Crystal; Case; Method; Remark; Result
amorphous Ta2O5 with 4.7 OH per nm²; reaction O-H* + Zr(NMe2)4 → O-Zr(NMe2)3* + HNMe2 (first ligand exchange), 1.27 nm² cell; rev-vdW-DF2//r²SCAN+rVV10; "not checked against measurements; one patch of a glass that a learned potential made"; "ΔE_ads before reaction (negative if bound) -1.41 eV; reaction energy from separated reactants to adsorbed products, before desorption -1.91 eV"
SiHI₃(a) → SiHI₂(a) + I(a) on the Si-terminated (101̄2) face of TaSi₂; -; harmonic transition-state theory on optB88-vdW//rev-vdW-DF2; "the same calculation in rev-vdW-DF2 missed its lab check on barriers; the surface itself rearranges"; log10 of the reverse rate coefficient in s⁻¹ per surface site at 300 °C, for unit coverages of the reacting species -1.8
gas-phase dissociation Ge(NHMe)(NEtMe) → Ge(NEtMe) + NHMe; -; ωB97M-V//ωB97X-D3(BJ); not checked against measurements; dissociation energy at 0 K 3.28 eV
vacancy-compensated Lu-doped Pca2₁ Hf₀.₅Zr₀.₅O₂, Lu on 12.5% of cation sites and vacancies on 3.12% of O sites; stress-free, one quasi-random Hf14Zr14Lu4O62 cell, single domain, axis 1 the long one and 3 along the polarization as counted from fluorite; HSE06 hybrid DFT; not checked against measurements; "stiffness tensor element c44 75 GPa; stiffness tensor element c55 58 GPa; stiffness tensor element c66 97 GPa"
lithium–thallium neutral-atom pair in isolation; lowest electronic state found, classical scattering by the repulsive part of the potential, by centre-of-mass energy; scalar-relativistic PBE0; not checked against measurements; "elastic momentum-transfer cross section Qm at 100 eV 2.40 Å²; elastic momentum-transfer cross section Qm at 300 eV 1.27 Å²; elastic momentum-transfer cross section Qm at 1000 eV 0.563 Å²; elastic momentum-transfer cross section Qm at 3000 eV 0.237 Å²"
amorphous Al₂O₃ film with W(110) top and bottom electrodes and 6.2 × 10¹⁴ cm⁻² of extra oxygen; "O atom (bonded to 3 Al at 1.85 to 2.10 Å and 1 W at 2.11 Å; 2.1 Å into the amorphous Al2O3 from the electrode's outer plane) in a stack"; r²SCAN ΔSCF; "atoms' shifts narrowly missed their lab check; one small model of the interface; the stack has a lower, rebuilt form; the oxide's binding energies are probably too high"; O 1s BE (vs. EF, calibrated to one measured line) 531.10 eV
amorphous In-Zn-O with In:Zn = 1:1; "O atom (bonded to 2 In and 2 Zn; 3.52 Å from the defect) at interstitial H (charge -1; as a hydroxyl; nearest metals Zn at 2.0 Å, In at 2.4 Å, In at 2.7 Å, In at 2.7 Å and In at 3.0 Å)"; r2SCAN meta-GGA; "not checked against measurements; a learned potential made the glass; metals trap two of the electrons, and in HSE06 such forms are almost never as stable as charge +1; without the cell's charged background, about 0.2 eV higher per unit of positive charge; with the core hole its sign may differ"; "initial-state chemical shift of the O 1s binding energy from its mean in the defect-free film 0.08 eV; initial-state ΔBE(O 1s) vs. the same atom without the defect -0.10 eV"
Si–Cl bond rupture in liquid water by H2O attack on SiH(SiH₃)₂–Cl (a model cluster for halogen-etched Si); 3 further explicit waters, in pure water, associative path; ωB97M-V/SMD//B3LYP-D4; "this method missed its lab check; rough, as its top isn't a saddle"; "gas-phase electronic contribution to ΔG‡ at 25 °C 16.8 kJ mol⁻¹; implicit solvation term in ΔG‡ (25 °C) -32.4 kJ mol⁻¹; zero-point correction to the Gibbs free energy barrier at 25 °C 3.5 kJ mol⁻¹; thermal correction to ΔH‡ at 25 °C (ZPE not included) 3.7 kJ mol⁻¹; −TΔS‡ at 25 °C 35.8 kJ mol⁻¹"